Relaxed structures from a DFT study of RuSi (Pm-3m); under a constant hydrostatic pressure of 4 GPa, in tension along [100]

They can include metastable forms, forms that only their symmetry keeps from distorting, and reference structures, such as a clean host or a free molecule. Many lattices were held, and may come from another functional.

The crystal (RuSi), relaxed in r2SCAN with its tensile strain held at 1% and its other strains free, under a hydrostatic pressure of 4 GPa:
{"group": "P4/mmm", "cell": {"a": 2.893, "c": 2.929}, "sites": [["Ru", "1a", 0, 0, 0], ["Si", "1d", 0.5, 0.5, 0.5]]}

The crystal (RuSi), relaxed in r2SCAN with its tensile strain held at 2.5% and its other strains free, under a hydrostatic pressure of 4 GPa:
{"group": "P4/mmm", "cell": {"a": 2.884, "c": 2.972}, "sites": [["Ru", "1a", 0, 0, 0], ["Si", "1d", 0.5, 0.5, 0.5]]}

The crystal (RuSi), relaxed in r2SCAN with its tensile strain held at 5% and its other strains free, under a hydrostatic pressure of 4 GPa:
{"group": "P4/mmm", "cell": {"a": 2.87, "c": 3.045}, "sites": [["Ru", "1a", 0, 0, 0], ["Si", "1d", 0.5, 0.5, 0.5]]}

The crystal (RuSi), relaxed in r2SCAN with its tensile strain held at 7.5% and its other strains free, under a hydrostatic pressure of 4 GPa:
{"group": "P4/mmm", "cell": {"a": 2.852, "c": 3.117}, "sites": [["Ru", "1a", 0, 0, 0], ["Si", "1d", 0.5, 0.5, 0.5]]}

The crystal (RuSi), relaxed in r2SCAN with its tensile strain held at 10% and its other strains free, under a hydrostatic pressure of 4 GPa:
{"group": "P4/mmm", "cell": {"a": 2.829, "c": 3.19}, "sites": [["Ru", "1a", 0, 0, 0], ["Si", "1d", 0.5, 0.5, 0.5]]}

The crystal (RuSi), relaxed in r2SCAN with its tensile strain held at 12.5% and its other strains free, under a hydrostatic pressure of 4 GPa:
{"group": "P4/mmm", "cell": {"a": 2.803, "c": 3.262}, "sites": [["Ru", "1a", 0, 0, 0], ["Si", "1d", 0.5, 0.5, 0.5]]}

The crystal (RuSi), relaxed in r2SCAN with its tensile strain held at 15% and its other strains free, under a hydrostatic pressure of 4 GPa:
{"group": "P4/mmm", "cell": {"a": 2.774, "c": 3.335}, "sites": [["Ru", "1a", 0, 0, 0], ["Si", "1d", 0.5, 0.5, 0.5]]}

The crystal (RuSi), relaxed in r2SCAN with its tensile strain held at 8.75% and its other strains free, under a hydrostatic pressure of 4 GPa:
{"group": "P4/mmm", "cell": {"a": 2.841, "c": 3.153}, "sites": [["Ru", "1a", 0, 0, 0], ["Si", "1d", 0.5, 0.5, 0.5]]}

The crystal (RuSi), relaxed in r2SCAN with its tensile strain held at 10.89% and its other strains free, under a hydrostatic pressure of 4 GPa:
{"group": "P4/mmm", "cell": {"a": 2.82, "c": 3.215}, "sites": [["Ru", "1a", 0, 0, 0], ["Si", "1d", 0.5, 0.5, 0.5]]}

The crystal (RuSi), relaxed in PBEsol with its tensile strain held at 1% and its other strains free, under a hydrostatic pressure of 4 GPa:
{"group": "P4/mmm", "cell": {"a": 2.891, "c": 2.926}, "sites": [["Ru", "1a", 0, 0, 0], ["Si", "1d", 0.5, 0.5, 0.5]]}

The crystal (RuSi), relaxed in PBEsol with its tensile strain held at 2.5% and its other strains free, under a hydrostatic pressure of 4 GPa:
{"group": "P4/mmm", "cell": {"a": 2.881, "c": 2.97}, "sites": [["Ru", "1a", 0, 0, 0], ["Si", "1d", 0.5, 0.5, 0.5]]}

The crystal (RuSi), relaxed in PBEsol with its tensile strain held at 5% and its other strains free, under a hydrostatic pressure of 4 GPa:
{"group": "P4/mmm", "cell": {"a": 2.867, "c": 3.042}, "sites": [["Ru", "1a", 0, 0, 0], ["Si", "1d", 0.5, 0.5, 0.5]]}

The crystal (RuSi), relaxed in PBEsol with its tensile strain held at 7.5% and its other strains free, under a hydrostatic pressure of 4 GPa:
{"group": "P4/mmm", "cell": {"a": 2.848, "c": 3.115}, "sites": [["Ru", "1a", 0, 0, 0], ["Si", "1d", 0.5, 0.5, 0.5]]}

The crystal (RuSi), relaxed in PBEsol with its tensile strain held at 8.75% and its other strains free, under a hydrostatic pressure of 4 GPa:
{"group": "P4/mmm", "cell": {"a": 2.837, "c": 3.151}, "sites": [["Ru", "1a", 0, 0, 0], ["Si", "1d", 0.5, 0.5, 0.5]]}

The crystal (RuSi), relaxed in PBEsol with its tensile strain held at 12.5% and its other strains free, under a hydrostatic pressure of 4 GPa:
{"group": "P4/mmm", "cell": {"a": 2.796, "c": 3.26}, "sites": [["Ru", "1a", 0, 0, 0], ["Si", "1d", 0.5, 0.5, 0.5]]}

The crystal (RuSi), relaxed in PBEsol with its tensile strain held at 10% and its other strains free, under a hydrostatic pressure of 4 GPa:
{"group": "P4/mmm", "cell": {"a": 2.824, "c": 3.187}, "sites": [["Ru", "1a", 0, 0, 0], ["Si", "1d", 0.5, 0.5, 0.5]]}

The crystal (RuSi), relaxed in RPBE with its tensile strain held at 1% and its other strains free, under a hydrostatic pressure of 4 GPa:
{"group": "P4/mmm", "cell": {"a": 2.927, "c": 2.962}, "sites": [["Ru", "1a", 0, 0, 0], ["Si", "1d", 0.5, 0.5, 0.5]]}

The crystal (RuSi), relaxed in RPBE with its tensile strain held at 2.5% and its other strains free, under a hydrostatic pressure of 4 GPa:
{"group": "P4/mmm", "cell": {"a": 2.917, "c": 3.006}, "sites": [["Ru", "1a", 0, 0, 0], ["Si", "1d", 0.5, 0.5, 0.5]]}

The crystal (RuSi), relaxed in RPBE with its tensile strain held at 5% and its other strains free, under a hydrostatic pressure of 4 GPa:
{"group": "P4/mmm", "cell": {"a": 2.903, "c": 3.08}, "sites": [["Ru", "1a", 0, 0, 0], ["Si", "1d", 0.5, 0.5, 0.5]]}

The crystal (RuSi), relaxed in RPBE with its tensile strain held at 7.5% and its other strains free, under a hydrostatic pressure of 4 GPa:
{"group": "P4/mmm", "cell": {"a": 2.885, "c": 3.153}, "sites": [["Ru", "1a", 0, 0, 0], ["Si", "1d", 0.5, 0.5, 0.5]]}

The crystal (RuSi), relaxed in RPBE with its tensile strain held at 8.75% and its other strains free, under a hydrostatic pressure of 4 GPa:
{"group": "P4/mmm", "cell": {"a": 2.874, "c": 3.19}, "sites": [["Ru", "1a", 0, 0, 0], ["Si", "1d", 0.5, 0.5, 0.5]]}

The crystal (RuSi), relaxed in RPBE with its tensile strain held at 12.5% and its other strains free, under a hydrostatic pressure of 4 GPa:
{"group": "P4/mmm", "cell": {"a": 2.833, "c": 3.3}, "sites": [["Ru", "1a", 0, 0, 0], ["Si", "1d", 0.5, 0.5, 0.5]]}

The crystal (RuSi), relaxed in RPBE with its tensile strain held at 10% and its other strains free, under a hydrostatic pressure of 4 GPa:
{"group": "P4/mmm", "cell": {"a": 2.861, "c": 3.226}, "sites": [["Ru", "1a", 0, 0, 0], ["Si", "1d", 0.5, 0.5, 0.5]]}
